Within rev-vdW-DF2, atomic H adsorbed on Ru(0001) precovered with 5.9 CH3 per nm² (1.02 nm² cell) is found to have a net Bader charge of the adsorbate of -0.27 e, a ΔWF on adsorption of 0.16 eV and a highest harmonic vibrational frequency of the adsorbate of 1192 cm^-1.

Within rev-vdW-DF2, Mo(111) with adsorbed CHCHCHCHCC is found to have a net Bader charge of the adsorbate of -2.27 e, a change in work function due to adsorption of one adsorbate per 1.2 nm² of -0.15 eV and a highest harmonic vibrational frequency of the adsorbate of 3040 cm^-1.

atomic Cl adsorbed on α-quartz SiO2(10-10) with 7.6 vicinal silanols per nm² (adsorbate surface density 0.76 × 10¹⁸ m⁻²) was studied in r2SCAN+rVV10, where its net Bader charge of the adsorbate equals -0.14 e, its vacuum energy level shift on adsorption equals 0.14 eV and its absolute net spin population of the adsorbate from Hirshfeld analysis equals 0.76 Bohr magnetons.